monoclinic KCuFe2Se4 [P2] / r2SCAN+rVV10 / max. atomic moment: 3.29 μB / magnetisation μ0M: 0.00 T / ferromagnetic stabilization energy relative to the lowest competing magnetic order: -388 meV per magnetic atom
hexagonal YMn6Sn5Ge [P-6m2] / r2SCAN / max. atomic moment: 3.58 μB / magnetisation μ0M: 0.00 T / abs((N_↑ − N_↓)/(N_↑ + N_↓)) at EF: 0.0 % / ferromagnetic stabilization energy relative to the lowest competing magnetic order: -23 meV per magnetic atom
CeIn [Pm-3m] / r2SCAN / max. atomic moment: 0.92 μB / magnetisation μ0M: 0.19 T / abs((N_↑ − N_↓)/(N_↑ + N_↓)) at EF: 21 % / ferromagnetic stabilization energy relative to the lowest competing magnetic order: 1 meV per magnetic atom
monoclinic Rb2FeO3 [C2/c] / r2SCAN+U / max. atomic moment: 3.14 μB / magnetisation μ0M: 0.00 T / ferromagnetic stabilization energy relative to the lowest competing magnetic order: -61 meV per magnetic atom
monoclinic Mn5Cl8 [C2/m] / r2SCAN+U+rVV10 / max. atomic moment: 4.48 μB / magnetisation μ0M: 0.00 T / ferromagnetic stabilization energy relative to the lowest competing magnetic order: -60 meV per magnetic atom
K2TcOCl4 [P4/mmm] / r2SCAN+rVV10 / max. atomic moment: 1.33 μB / magnetisation μ0M: 0.00 T / ferromagnetic stabilization energy relative to the lowest competing magnetic order: -277 meV per magnetic atom
orthorhombic LuVF6 [Imma] / r2SCAN+U (remark: the magnetic order is undecided) / max. atomic moment: 1.55 μB / magnetisation μ0M: 0.14 T / ferromagnetic stabilization energy relative to the lowest competing magnetic order: 0.0 meV per magnetic atom
monoclinic Cu3Mo2Cl9 [Cm] / r2SCAN+rVV10 / max. atomic moment: 1.65 μB / magnetisation μ0M: 0.00 T
NiMn2Se4 [Fd-3m] / r2SCAN / max. atomic moment: 3.78 μB / magnetisation μ0M: 0.50 T / abs((N_↑ − N_↓)/(N_↑ + N_↓)) at EF: 95 %
Ti2VO6 [C2/m] / r2SCAN+U+rVV10 / max. atomic moment: 0.78 μB / magnetisation μ0M: 0.00 T / ferromagnetic stabilization energy relative to the lowest competing magnetic order: -1 meV per magnetic atom
triclinic MnCr2V3O6(OH)6 [P1] / r2SCAN+U+rVV10 (remark: the magnetic order is undecided) / max. atomic moment: 4.04 μB / magnetisation μ0M: 0.12 T / ferromagnetic stabilization energy relative to the lowest competing magnetic order: -2 meV per magnetic atom
rhombohedral Ce2N [R-3m] / r2SCAN / max. atomic moment: 0.96 μB / magnetisation μ0M: 0.00 T / abs((N_↑ − N_↓)/(N_↑ + N_↓)) at EF: 0.0 % / ferromagnetic stabilization energy relative to the lowest competing magnetic order: -7 meV per magnetic atom
monoclinic NaPr2OsO6 [P21/c] / r2SCAN (remark: 4f moments left out) / max. atomic moment: 1.37 μB / magnetisation μ0M: 0.00 T / ferromagnetic stabilization energy relative to the lowest competing magnetic order: -13 meV per magnetic atom
AgNi(SeO4)2 [P-1] / r2SCAN / max. atomic moment: 1.60 μB / magnetisation μ0M: 0.07 T / ferromagnetic stabilization energy relative to the lowest competing magnetic order: 14 meV per magnetic atom
Rb3CoO3Br [P-1] / r2SCAN+U / max. atomic moment: 0.95 μB / magnetisation μ0M: 0.00 T / ferromagnetic stabilization energy relative to the lowest competing magnetic order: -7 meV per magnetic atom
tetragonal K2MnTiSe4 [I-42m] / r2SCAN / max. atomic moment: 4.27 μB / magnetisation μ0M: 0.00 T / ferromagnetic stabilization energy relative to the lowest competing magnetic order: -6.1 meV per magnetic atom
Cs2CrO3 [Cmcm] / r2SCAN+U / max. atomic moment: 1.42 μB / magnetisation μ0M: 0.00 T / ferromagnetic stabilization energy relative to the lowest competing magnetic order: -79.4 meV per magnetic atom
trigonal FeAu3Cl6 [P-31m] / r2SCAN+U+rVV10 / max. atomic moment: 3.94 μB / magnetisation μ0M: 0.00 T / ferromagnetic stabilization energy relative to the lowest competing magnetic order: -26 meV per magnetic atom
cubic Ca2ReMnH6 [Fm-3m] / r2SCAN / max. atomic moment: 2.99 μB / magnetisation μ0M: 0.00 T / ferromagnetic stabilization energy relative to the lowest competing magnetic order: -99 meV per magnetic atom
RbYMnF6 [F-43m] / r2SCAN+U / max. atomic moment: 4.28 μB / magnetisation μ0M: 0.00 T / ferromagnetic stabilization energy relative to the lowest competing magnetic order: 0.0 meV per magnetic atom
monoclinic Na2MgNiF6 [Pc] / r2SCAN+U / max. atomic moment: 1.75 μB / magnetisation μ0M: 0.00 T / ferromagnetic stabilization energy relative to the lowest competing magnetic order: -15 meV per magnetic atom
LiFe2VS4 [Fmm2] / r2SCAN+rVV10 / max. atomic moment: 2.88 μB / magnetisation μ0M: 0.00 T / ferromagnetic stabilization energy relative to the lowest competing magnetic order: -48.1 meV per magnetic atom
Rb2NiO2 [I4/mmm] / r2SCAN+rVV10 / max. atomic moment: 1.27 μB / magnetisation μ0M: 0.00 T / ferromagnetic stabilization energy relative to the lowest competing magnetic order: -5 meV per magnetic atom
Mg2MnRh5B2 [P4/mbm] / r2SCAN / max. atomic moment: 3.84 μB / magnetisation μ0M: 0.00 T / abs((N_↑ − N_↓)/(N_↑ + N_↓)) at EF: 0.0 % / ferromagnetic stabilization energy relative to the lowest competing magnetic order: -80 meV per magnetic atom
tetragonal Mn6B2H [I4/mcm] / r2SCAN / max. atomic moment: 2.84 μB / magnetisation μ0M: 0.00 T / abs((N_↑ − N_↓)/(N_↑ + N_↓)) at EF: 0.0 %
hexagonal SrCeGa4 [P6/mmm] / r2SCAN (remark: the magnetic order is undecided) / max. atomic moment: 0.96 μB / magnetisation μ0M: 0.00 T / abs((N_↑ − N_↓)/(N_↑ + N_↓)) at EF: 0.0 % / ferromagnetic stabilization energy relative to the lowest competing magnetic order: -3 meV per magnetic atom
CsMnO2 [P41212] / r2SCAN+U / max. atomic moment: 3.38 μB / magnetisation μ0M: 0.61 T / abs((N_↑ − N_↓)/(N_↑ + N_↓)) at EF: 100 % / ferromagnetic stabilization energy relative to the lowest competing magnetic order: 42 meV per magnetic atom
monoclinic UTiO4 [C2/c] / r2SCAN / max. atomic moment: 1.65 μB / magnetisation μ0M: 0.32 T / ferromagnetic stabilization energy relative to the lowest competing magnetic order: 1 meV per magnetic atom
MnCrO4 [Cmmm] / r2SCAN+U (remark: the magnetic order is undecided) / max. atomic moment: 2.66 μB / magnetisation μ0M: 1.03 T / ferromagnetic stabilization energy relative to the lowest competing magnetic order: 0.0 meV per magnetic atom; vs experiment: Mn0.5Cr0.5O2 (alloy, orthorhombically distorted rutile, CaCl2 type, Pnnm): saturation moment per atom 0.107 μB
cubic Rb2UTcO6 [Fm-3m] / r2SCAN / max. atomic moment: 1.61 μB / magnetisation μ0M: 0.00 T / ferromagnetic stabilization energy relative to the lowest competing magnetic order: -40 meV per magnetic atom
Ni9O8(O2) [P-3m1] / r2SCAN+U / max. atomic moment: 1.66 μB / magnetisation μ0M: 0.00 T / ferromagnetic stabilization energy relative to the lowest competing magnetic order: -98 meV per magnetic atom
orthorhombic Mn2CoAs2 [Ibam] / r2SCAN / max. atomic moment: 3.99 μB / magnetisation μ0M: 1.02 T / abs((N_↑ − N_↓)/(N_↑ + N_↓)) at EF: 86 % / ferromagnetic stabilization energy relative to the lowest competing magnetic order: 30 meV per magnetic atom